Crystal	Case	Functional	Remark	Result
NH₂ adsorbed on NH-precovered Ru(0001) with 5.9 NH per nm²	1.02 nm² cell	r2SCAN+rVV10//rev-vdW-DF2	the same calculation in rev-vdW-DF2 missed its lab check on clean surfaces; the layer rearranges into a lower form than its reference	energy of formation from NH₃(g) and H₂(g) -0.63 eV; coverage-induced change in adsorption energy from the clean surface (positive if weaker) 0.18 eV
CH₂CNC(ads) on Rh(111)	-	optB88-vdW//rev-vdW-DF2	the same calculation in rev-vdW-DF2 missed its lab check	E_f [CH₄(g)/NH₃(g)/H₂(g) reference] 4.30 eV